| formula | space group | case | method | remark | result |
|---|---|---|---|---|---|
| Co2NiSi6 | I4/mmm | uniaxial ε_[100] = +2%, ε⊥ = 0 | PBE | - | mean distance to the nearest neighbour 2.325 Å; shortest distance from Si to its first shell of neighbours 2.309 Å; longest distance from Si to its first shell of neighbours 2.369 Å |
| Al4P3As | Amm2 | - | PET-OMat-S (machine-learned potential) | - | volume 21.5 Å³/atom |
| AlB2N2P | Cm | - | PBE+D3(BJ) | without LO-TO splitting | highest zone-center phonon frequency 1379 cm-1 |
| anatase TiO2 | I41/amd | -1.2% uniaxial strain along [001] | Buckingham (force field) | - | lowest optical phonon at the zone centre (negative if imaginary) 227.9 cm⁻¹ |